Nb2CrMn (Fm-3m) (+1% uniaxial strain along [001]) was studied in DFT-PBEsol (remark: without LO-TO splitting), where its highest optical phonon frequency at Γ equals 267 cm⁻¹.
Within r2SCAN+D3(BJ), tetradymite-type Hf2PTe2 (remark: without LO-TO splitting) is found to have a highest optical phonon frequency at Γ of 349 cm⁻¹.
Within DFT-PBEsol, NbTi5C6 (P-3m1) (remark: without LO-TO splitting) is found to have a highest optical phonon frequency at Γ of 726 cm⁻¹.
CdSe (R3m) was studied in DFT (r2SCAN) (remark: without LO-TO splitting), where its highest optical phonon frequency at Γ equals 195 cm⁻¹.
Within DFT (r2SCAN), Cu2CdIn2Se3S2 (Cm) (remark: without LO-TO splitting) is found to have a highest optical phonon frequency at Γ of 325 cm⁻¹.
TiRh5 (Cmmm) (+2% uniaxial strain along [001]) was studied in DFT (r2SCAN) (remark: without LO-TO splitting), where its highest optical phonon frequency at Γ equals 256 cm⁻¹.
TiSnS2Se2 (P-3m1) was studied in rev-vdW-DF2 (remark: without LO-TO splitting), where its highest optical phonon frequency at Γ equals 305 cm⁻¹.
Within MACE-MPA-0 (machine-learned potential), YAu (P63/mmc) (remark: without LO-TO splitting) is found to have a highest optical phonon frequency at Γ of 130 cm⁻¹.
Li2MgZrSe4 (P2/m) was studied in PET-OMAD-S+D3(BJ) (machine-learned potential) (remark: without LO-TO splitting), where its highest optical phonon frequency at Γ equals 323 cm⁻¹.
Within DFT-PBEsol, MgCd3Se4 (R3m) (on the lattice of MgCd3S4) (remark: without LO-TO splitting) is found to have a highest optical phonon frequency at Γ of 345 cm⁻¹.
La3LuLi4O4 (I4mm) was studied in SevenNet-l3i5 (machine-learned potential) (remark: doubtful: it relaxed to a cell whose proportions differ from the given one's by over 8%; without LO-TO splitting), where its highest optical phonon frequency at Γ equals 576 cm⁻¹.
Within DFT-PBEsol, W2GaC (R3m) (remark: without LO-TO splitting) is found to have a highest optical phonon frequency at Γ of 691 cm⁻¹.